Formula  Symmetry  Functional  Result
monoclinic Hg3SnCd2Te6  #8  PET-OMAD-S (machine-learned potential)  VRH shear modulus G 17.85 GPa; E_VRH 47.74 GPa; polycrystalline Poisson's ratio ν (Hill average) 0.337; vL (polycrystal) 2.908 km s⁻¹; transverse sound velocity vt of the polycrystalline aggregate 1.442 km s⁻¹; θD from elastic constants 159.5 K
cubic Sn3P4  #215  DFT-r2SCAN  VRH shear modulus G 32.04 GPa; E_VRH 78.68 GPa; stiffness matrix element C11 76.73 GPa; stiffness matrix element C12 33.94 GPa; stiffness matrix element C44 42.00 GPa
rhombohedral IrLiSi2O6  #146  DFT-r2SCAN  VRH shear modulus G 96.68 GPa; E_VRH 253.8 GPa; stiffness matrix element C11 430.5 GPa; stiffness matrix element C12 148.0 GPa; stiffness matrix element C13 126.3 GPa
trigonal HgCd5Se3Te3  #156  SevenNet-l3i5 (machine-learned potential)  VRH shear modulus G 11.77 GPa; E_VRH 31.93 GPa; stiffness matrix element C11 53.06 GPa; stiffness matrix element C12 32.52 GPa; stiffness matrix element C13 24.95 GPa; stiffness matrix element C33 62.02 GPa